Computed values

According to ωB97X-D3(BJ), the gas-phase reaction Mo(N(CH3)2)4 + Si(NH2)4 → Mo(N(CH3)2)3(NH2) + Si(NH2)3(N(CH3)2) (second reactant: a molecular model of an amino group; surface modeled: silicon nitride) has a Mo-N bond length in the first product (bond formed by the reaction) of 1.95 Å, a MBO of the newly formed Mo–N bond in product 1 of 1.08, a Hirshfeld charge q(Mo) in the first product of 0.65 e, a length of the newly formed Si–N bond in the second product of 1.72 Å, a Mayer bond order of the new Si-N bond in the second product of 1.11 and a Hirshfeld partial charge q(Si) in the second product of 0.47 e.
At the ωB97X-D3(BJ) level, the reaction of MoO(NH2)Cl3 with NH3 to form MoO(NH2)2Cl2 and HCl in the gas phase shows a Mo-N bond length in the first product (bond formed by the reaction) of 1.91 Å, a MBO of the newly formed Mo–N bond in product 1 of 1.24, a Hirshfeld charge q(Mo) in the first product of 0.86 e, a length of the newly formed H–Cl bond in the second product of 1.28 Å and a Mayer bond order of the new H-Cl bond in the second product of 0.99.